Calculations on K2NiF4-type Ba2PbO4 with r2SCAN+rVV10 yield a maximum eigenvalue of the hole effective-mass tensor of 1.98 m_e, a separation ΔE between the top valence band and the next lower band at the hole band edge of 0.05 eV, a minimum energy separation to the next conduction band for states near the CBM of 2.79 eV, a minimum splitting between the top two valence bands near the VBM of 0.00 eV and an average effective mass of the heavier carrier of 1.97 m_e.
Calculations on CsGaSI2 (P-1) with HSE06 hybrid DFT yield a calculated direct band gap of 4.01 eV.
With r2SCAN+rVV10, we obtain for K2Be2O3 (R-3m) a cell volume per atom of 13.9 A^3/atom.
With r2SCAN+rVV10, we obtain for NbS2F2 (P-1) a ΔEf of -2.07 eV per atom.
Calculations on CsCo2NbSe6 (C2) with r2SCAN meta-GGA yield a calculated direct band gap of 0.65 eV.
Calculations on Li2Si6O13 (P-1) with r2SCAN+rVV10 yield a static k value of 4.1.
Calculations on Zn2SeIBr (P42mc) with HSE06+D3 yield a calculated direct band gap of 3.07 eV and a calculated density of 5.03 g/cc.
Calculations on Ac2SnTe4Se3 (P21/m) with r2SCAN+rVV10 yield a net spin moment of 0.00 Bohr magnetons per atom.